| crystal | symmetry | case | functional | remark | result |
|---|---|---|---|---|---|
| PtCu2Al | P4/mmm | neutral Al-on-Pt antisite, 32-atom cell, from the pure elements | GGA-PBEsol | - | formation energy E_f 1.42 eV |
| HfNi4Si2 | P4_2/mnm, No. 136 | gallium dopant on a silicon site, 1 in 8 | GAM | - | substitution energy 1.60 eV |
| ordered Sn0.5Ge0.25Si0.25 | P2_1/m, No. 11 | (001) facet, 7.0 Å film, hydrogen-capped | HSE06 hybrid DFT | - | computed minimum direct band gap 1.369 eV |
| YScAl2N4 | R3m, No. 160 | (11-20) facet, 4.7 Å film | HISS | - | computed minimum direct band gap 2.571 eV |
| FeCoRu2Ga4 | I4mm | - | r2SCAN meta-GGA | doubtful | net magnetization 0.24 μB/atom |
| NiCu | C2/m | (001) surface, 17.0 Å film | r2SCAN meta-GGA | doubtful | spin polarization P close to the Fermi level -62.13 % |
| CaLa2Ag6 | P6/mmm | (10-10) surface, 21.4 Å film | r2SCAN+SOC | - | density of states within about 0.2 eV of the Fermi energy 0.669 states/eV per atom |
| Nb4Ru5Zn | P4/mmm, No. 123 | (110) facet, 8.9 Å film | HSE06 hybrid DFT | doubtful | density of states within about 0.2 eV of the Fermi energy 0.458 states/eV per atom |
| CdSnO2 | Pm, No. 6 | neutral oxygen vacancy (site 6 of 6), 24-atom cell, from the pure elements | rev-vdW-DF2 | - | formation energy E_f 2.98 eV |
| SrZn3 | R-3m, No. 166 | (11-20) facet, 6.5 Å film | OFR2 | - | computed bandgap 0.00 eV |
| Li2Cu6ZrTiTe8 | F-43m, No. 216 | - | PET-MAD-S 1.6 (machine-learned potential) | - | average volume per atom 25.7 Å3/atom |
| Hf3Ir2RhAl3 | P-62m, No. 189 | (10-10) facet, 12.4 Å film | r2SCAN+rVV10 | - | computed bandgap 0.00 eV |